DFT results

r²SCAN with HSE06 band edges run on MgSiAsP (space group Cc), C on As's site (remark: further charges may be stable) finished: number of unpaired electrons per defect of charge 0 = 1, number of unpaired electrons per defect of charge -1 = 0.00
r²SCAN with HSE06 band edges run on corundum-type Mg₄Nb₂O₉, aluminum at the magnesium position (Al_Mg), site 4d at 1/3 2/3 0.31 (remark: further charges may be stable) finished: number of unpaired electrons per defect of charge +1 = 0.00, number of unpaired electrons per defect of charge 0 = 1
r²SCAN with HSE06 band edges run on chalcopyrite-type BeSiP₂, arsenic at the silicon position (As_Si) finished: number of unpaired electrons per defect of charge +1 = 0.00, number of unpaired electrons per defect of charge 0 = 1
r²SCAN with HSE06 band edges run on orthorhombic ZnSeO₃ (zinc selenite) (space group Pnma, orthorhombic), zinc self-interstitial (Znᵢ) (remark: further charges may be stable) finished: number of unpaired electrons per defect of charge +2 = 0.00, number of unpaired electrons per defect of charge +1 = 1, number of unpaired electrons per defect of charge 0 = 0.00